First-principles data

wurtzite boron nitride; r²SCAN shifted to the HSE06 gap; energy at which direct absorption first reaches 1 per micrometre: 10.08 eV; computed absorption threshold measured from the band-gap energy: 3.55 eV; energy at which direct absorption first reaches 10 per micrometre: 10.25 eV; direct contribution to the absorption coefficient at 589 nm: 0.00 per μm; maximum theoretical PV efficiency for a 0.5-micrometer-thick absorber (direct absorption only): 0.0 %